| formula | symmetry | case | functional | remark | result |
|---|---|---|---|---|---|
| amorphous SiO2 with 4.1 OH per 100 Å² of surface | - | reaction O-H* + Ru(acac)2(CO)2 → O-Ru(acac)(CO)2* + Hacac (Ru(acac)2(CO)2 = bis(acetylacetonato)dicarbonylruthenium) at a full inhibitor layer of acetic acid (bound by AcOH + OH* → C2H3O2* + H2O; 3.4 per nm²), 1.45 nm² surface unit cell | optB88-vdW//r2SCAN+rVV10 | not checked against measurements; from a constrained structure, not a true saddle; one patch of a glass that a learned potential made; other bonds change too; the slab has a lower form | saddle-point energy relative to the isolated reactants 0.87 eV; transition-state destabilization by the inhibitor (positive if raised), inhibited minus uninhibited surface at their respective best sites 1.39 eV |
| W (wolfram) | No. 229 | C diffusing interstitially | PBEsol + harmonic transition-state theory on rescaled r2SCAN geometries and vibrations | the same calculation in r2SCAN missed its lab check on diffusivities | common logarithm of the diffusion constant in m² s⁻¹ at 100 °C -27.0; common logarithm of the diffusion constant in m² s⁻¹ at 400 °C -17.9; common logarithm of the diffusion constant in m² s⁻¹ at 800 °C -13.7; effective activation energy of diffusivity, −k_B d(ln D)/d(1/T), at 400 °C 1.51 eV; log₁₀ of the diffusivity prefactor in m²/s at 400 °C -6.6 |
| shorted parallel-plate capacitor made of (0001)-oriented WZ AlN and (111)-oriented, titanium-terminated TiN electrodes | - | single-domain film of 12 cation layers, sharp interfaces, rocksalt TiN electrodes strained to the film lattice | PBEsol on r2SCAN+rVV10 geometries | the same calculation in HSE06 missed its lab check; sensitive to spin | n-type SBH (polarization away from the interface) 1.81 eV; electron injection barrier at the electrode to which the polarization points 2.08 eV; hole SBH at the interface on the tail side of the polarization vector 2.42 eV; hole SBH at the interface on the head side of the polarization vector 2.15 eV |
| overlayer of Al2O3 on (001)-oriented InP terminated by indium atoms | - | model's 5 O atoms bonded to four Al in the amorphous Al2O3 in a stack | PBEsol on HSE06 geometries | atoms' shifts narrowly missed their lab check; one small model of the interface | average initial-state oxygen 1s core-level binding energy shift with respect to the mean line position within the amorphous Al2O3 0.03 eV; minimum initial-state O 1s core-level shift relative to the mean line inside the amorphous Al2O3 -0.25 eV; O 1s ΔBE_max (initial state, vs. a-Al2O3 interior mean) 0.35 eV |
| gas-phase reaction Ag(OEt) → AgH + MeCHO | - | - | r2SCAN-D4//PBE0-D3(BJ) | not checked against measurements | enthalpy of activation at 298 K (one step) 106.5 kJ mol⁻¹ |
| HfO2 (monoclinic, P21/c) | - | lattice-matched to the polar phase's (111) plane under -2% biaxial strain, in its own preferred orientation by energy | r2SCAN+rVV10 | the monoclinic phase is strongly distorted | volume per cation site 34.14 Å³; σ_∥ (mean in-plane stress, tensile positive) -3.8 GPa |
| diamond cubic elemental silicon | - | In on a lattice site complexed with Cu at an interstitial site, charge 0, atom: In with 4 Si at 2.50 to 2.60 Å and 1 Cu at 2.69 Å, part of the defect | HSE06 ΔSCF on r2SCAN geometries | such values missed their lab check, which had only other elements; one k-point can split like atoms by about 0.3 eV | In 3d XPS chemical shift vs. In on the Si site (q = -1) 0.51 eV |
| clean (0001) surface of ruthenium | - | band of the up-and-down vibration of H bonded to three Ru (mixed with the rock of CH3 bonded to O; one mode per cell) at the reacting site before the step OMe* + H* → MeOH (earlier: MeOH dissociates at a bond to H), 1.0 nm² supercell | r2SCAN+rVV10 | - | proportion of the band due to the named motion 58 % |
| vacuum-separated ZrO2 (112) slab containing 8 cation planes and constructed from the tetragonal structure (space group P42/nmc) | - | Miller indices refer to a 3.6 × 3.6 × 5.2 Å cell, 3 O per 37 Å² cell on each surface replaced by 2 F each | r2SCAN+rVV10 | not checked against measurements; it may have no barrier to the lower form; only metastable | out-of-plane distance between metal-ion layers 1 and 2, numbered from each free surface and averaged over the two 1.736 Å; out-of-plane distance between metal-ion layers 2 and 3, numbered from each free surface and averaged over the two 1.973 Å; out-of-plane distance between metal-ion layers 3 and 4, numbered from each free surface and averaged over the two 1.816 Å; out-of-plane distance between metal-ion layers 4 and 5, numbered from each free surface and averaged over the two 1.825 Å |
| H_i in low-density a-InGaZnO4 (ρ = 5.53 g/cm³) | - | avg. over sites | HISS | a learned potential made the glass; not checked against measurements; some of its traps are shallow in r2SCAN, and may ionise in a larger cell | formation energy difference ΔE_f (OH adjacent to two trapped electrons − hydride, q = -1) -0.29 eV |
| porous low-k organosilicate glass (SiCOH) with two methyl groups per three Si atoms (simulated as Si27C18O45H54) | - | one CO molecule | r2SCAN on r2SCAN+rVV10 geometries | not checked against measurements; the glass is a bond-switching model; in some cells what the saddle joins is unconfirmed, or a lower path may be missing, or the top is approximate, as no saddle converged, or the gas only turns or shifts at the saddle | activation energy for permeation, from the gas phase to the top of the easiest path through the glass (median of 5 cells) -0.03 eV; diffusion energy barrier ΔE_diff (top of the easiest pathway through the glass, with the lowest-energy site as zero), median value for 5 cells 0.04 eV |
| β-trisilicon tetranitride | No. 176 | Au-on-Si substitution, spin-polarized, total moment 0 μB at charge state -1 and 1 μB at charge state -2, not the lowest-energy structure but a metastable one at charge state -1 | DD-r2SCAN | a lower electronic state was found; such values missed their lab check | structural relaxation energy of the q = -1 state from the atomic positions of the q = -2 state 0.69 eV; Huang–Rhys factor in charge state -1, starting from the geometry of charge state -2 25; accepting-mode phonon energy ħΩ for charge state -1, along the -1/-2 configuration coordinate 21 meV; structural relaxation energy of the q = -2 state from the atomic positions of the q = -1 state 0.70 eV; Huang–Rhys factor in charge state -2, starting from the geometry of charge state -1 26; accepting-mode phonon energy ħΩ for charge state -2, along the -1/-2 configuration coordinate 20 meV |
| an isolated pair of neutral Li and Y atoms | - | lowest electronic state found, relative to the separate atoms | scalar-relativistic PBE0 | not checked against measurements | interatomic potential energy U(r) at r = 0.35 Å 752.3 eV; interatomic potential energy U(r) at r = 0.4 Å 547.4 eV; interatomic potential energy U(r) at r = 0.45 Å 402.7 eV; interatomic potential energy U(r) at r = 0.5 Å 300.7 eV; interatomic potential energy U(r) at r = 0.6 Å 176.8 eV; interatomic potential energy U(r) at r = 0.7 Å 110.9 eV |
| gaseous SeO2F2 | - | name: difluorodioxoselenium | ωB97M-V//ωB97X-D3(BJ) | - | O 2p weight in the hole orbital created by vertical ionization 97 %; r_rms (ionized orbital, vertical ionization) 1.6 Å |
| MoS2 (4 layers, stacked AbA BcB CaC AbA) | - | stacking order: bottom → top, anions: uppercase, doping: symmetric dual gate, carrier temperature: 300 K, geometry: fixed | LDA | not checked against measurements | share of the conduction electrons in layer 1 from the bottom at n_2D = 0.3×10¹³ cm⁻² 0.36; share of the conduction electrons in layer 2 from the bottom at n_2D = 0.3×10¹³ cm⁻² 0.40; share of the conduction electrons in layer 3 from the bottom at n_2D = 0.3×10¹³ cm⁻² 0.20; share of the conduction electrons in layer 4 from the bottom at n_2D = 0.3×10¹³ cm⁻² 0.05; share of the conduction electrons in layer 1 from the bottom at n_2D = 1×10¹³ cm⁻² 0.35; share of the conduction electrons in layer 2 from the bottom at n_2D = 1×10¹³ cm⁻² 0.38 |
| Br⁺ fragment ion production via e⁻ + MoBr2(CO)2 → MoBr(CO)2 + Br⁺ + 2e⁻ in the gas phase | - | - | B2GP-PLYP-D3(BJ)//ωB97X-D3(BJ) | not checked against measurements; a ground state's spin is unsure | thermochemical onset at 0 K 15.24 eV |
| B–Ge pair (neutral atoms, isolated) | - | lowest electronic state found, head-on collision, vs. center-of-mass energy | scalar-relativistic Hartree-Fock | not checked against measurements | classical turning point at 1 eV 1.524 Å; classical turning point at 3 eV 1.448 Å; classical turning point at 10 eV 1.262 Å; classical turning point at 30 eV 1.012 Å; classical turning point at 100 eV 0.732 Å; classical turning point at 300 eV 0.529 Å |
| second intermediate in the aqueous cleavage of the Al-N bond of Al(OH)2(H2O)-NHAl(OH)2(H2O) (a cluster model of AlN) by HF2⁻ with NH4⁺ | - | 3 further explicit waters, etchant at 1 mol/L, its parts already together, a path on which the metal first binds the new group; at this point: with the bond whole and a new group other than water on the metal | B3LYP-D4/C-PCM | - | Al-N bond distance (bond to the leaving group) 2.025 Å |
| SiCl4 adsorbed on Ni/Si-terminated NiSi(111) | - | - | optB88-vdW//rev-vdW-DF2 | the same calculation in rev-vdW-DF2 missed its lab check | E_ads (negative if bound) -0.52 eV; formation energy w.r.t. HCl(g) + SiH4(g) + H2(g) -3.78 eV |
| clean (111) surface of copper | - | O atom (in ClMoO2; bonded to Mo, and to Cu of the surface; one of 2 alike) of the adsorbed product of the step MoO2Cl2 → MoO2Cl* + Cl*, adsorbed at an areal density of 1.14/nm² | r2SCAN ΔSCF on r2SCAN+rVV10 geometries | not checked against measurements; the product may have lower forms | chemical shift of the oxygen 1s binding energy relative to oxygen bonded to molybdenum in MoO2Cl2 vapour, corrected by adding the work function of the adsorbate-free surface -3.49 eV; initial-state contribution to the O 1s core-level shift relative to O bonded to Mo in gas-phase MoO2Cl2, with the work function of the adsorbate-free surface added -0.40 eV; final-state term of ΔBE(O 1s) vs. O bonded to Mo in gas-phase MoO2Cl2, after adding the work function Φ of the adsorbate-free surface -3.09 eV |
| Cl replacing Rh at the coincidence interface of RhAl(110) with O-terminated α-quartz SiO2(0001) | - | 1 solute per 1.25 nm², 10:6 surface unit cell match, twist angle 0°, SiO2 strain 0.9% and -1.1% | PBEsol | not checked against measurements; an idealized interface, with no sites tried inside the SiO2; the partner has distorted; the solute relaxes over 1 Å off that site | solute binding energy at the most stable site relative to a substitutional site in bulk RhAl, negative if bound -5.69 eV |
| cubic Laves phase TaBe2 | - | relaxed using the r2SCAN functional | HSE06 + Boltzmann transport with a constant relaxation time | the same calculation in r2SCAN missed its lab check on Hall coefficients for a constant mean free path; the mean Hall coefficient's sign depends on the scattering that is assumed | ordinary R_H (295 K, B → 0) -0.001 ×10⁻¹⁰ m³/C |
| ordered Hf0.5Zr0.5O2 | No. 4 | As at an interstitial site, atomically ordered alloy | r2SCAN with HSE06 band edges | a lower state may be missing | highest stable charge q 5 e |
| gas-phase reaction ZnMe(NSi2H6) → ZnMe + NSi2H6 | - | NSi2H6: disilylamido | a collision-limit estimate on ωB97M-V//PBE0-D3(BJ) | not checked against measurements | log₁₀ of the upper-bound high-pressure-limit rate coefficient in s⁻¹ at 200 °C -25.2; log₁₀ of the upper-bound high-pressure-limit rate coefficient in s⁻¹ at 300 °C -17.5; log₁₀ of the upper-bound high-pressure-limit rate coefficient in s⁻¹ at 400 °C -12.2 |
| Ce:ZrO2 in the antipolar Pbca phase, 6.25 cation% Ce | - | on a (111) polar-phase template at -1% epitaxial strain, in its own energetically favored orientation, one Zr30Ce2O64 quasirandom configuration | r2SCAN | not checked against measurements | shortest edge length of the pseudo-cubic unit cell 5.066 Å; b_pc (a_pc ≤ b_pc ≤ c_pc) 5.105 Å; longest cell edge in the pseudocubic setting 5.270 Å |
| gas-phase dissociative ionization e⁻ + MoCp(OMe)2 → Mo(OMe)2 + Cp⁺ + 2 e⁻ | - | - | PBE0-D3(BJ)//ωB97X-D3(BJ) | not checked against measurements; a ground state's spin is unsure | thermochemical onset at 0 K 12.03 eV |
| elementary step CHNH* → CNH* + H* on the Ru/Si-terminated (110) surface of RuSi in the CsCl structure type | - | - | r2SCAN+rVV10//rev-vdW-DF2 | the same calculation in rev-vdW-DF2 missed its lab check | intrinsic activation energy of the surface step, from the adsorbed reactant 0.74 eV |
| cassiterite (tin(IV) oxide) | - | Ta-on-Sn substitution, defects of charge +1 at 1×10²⁰ cm⁻³, no scattering by free electrons or holes, mean over crystal directions | PBEsol (partly with r2SCAN force constants) + T-matrix and Boltzmann transport | the same calculation in r2SCAN missed its lab check on dopants that give free carriers; the defect's scattering is probably a little low | loss of lattice thermal conductivity (LTC) at 300 K 20 %; added lattice thermal resistivity Δ(1/κ_L) at 300 K 6.7 m K/kW |
| elementary step N2H4* + F* → NH2NH* + HF* on β-Mo2N(001) with mixed Mo/N termination | - | - | optB88-vdW//rev-vdW-DF2 | the same calculation in rev-vdW-DF2 missed its lab check; a lower minimum lies just before the saddle | ΔE‡ from the separately adsorbed reactants 1.07 eV |
| gas-phase reaction Al(N(CH3)2)2(MeCp) → AlH(N(CH3)2)(MeCp) + CH3NCH2 | - | - | r2SCAN+rVV10//PBE0-D3(BJ) | the same calculation in ωB97M-V missed its lab check on main-group barriers | activation enthalpy at 298 K (one step) 162.1 kJ mol⁻¹ |
| balanced reaction IrF6(g) + 3 SiH(CH3)3(g) ⟶ Ir(s) + 3 HF(g) + 3 SiF(CH3)3(g) | - | - | r2SCAN+rVV10//rev-vdW-DF2 | this method missed its lab check, putting depositions too far uphill | reaction energy without zero-point or thermal corrections -10.31 eV; Gibbs free energy change at 200 °C for gaseous reactants and products each at 1 bar -11.51 eV; Gibbs free energy change at 300 °C for gaseous reactants and products each at 1 bar -11.79 eV; Gibbs free energy change at 400 °C for gaseous reactants and products each at 1 bar -12.07 eV |
| wurtzite Al0.75Sc0.25N with P on 4.17% of the anion sites | - | stress-free, one quasi-random Al36Sc12P2N46 cell, single domain | PBEsol | not checked against measurements | stiffness coefficient C11 299 GPa; stiffness coefficient C12 142 GPa; stiffness coefficient C13 118 GPa; stiffness coefficient C33 239 GPa; stiffness coefficient C44 91 GPa |